HSE06 on r2SCAN geometries run on amorphous InGaZnO4 cooled from the melt at 3 K/ps, O atom (bonded to 2 Ga and 2 Zn; 3.14 Å from the defect) at an O vacancy holding two H (charge +2; as one H on metal and a hydroxyl; the missing O was bonded to 2 In, 1 Ga and 1 Zn; nearest metals Ga at 1.9 Å, Zn at 2.1 Å, In at 2.3 Å, In at 2.5 Å and Zn at 3.3 Å) (remark: such values missed their lab check; a learned potential made the glass) finished: C_Q(¹⁷O) = 2.46 MHz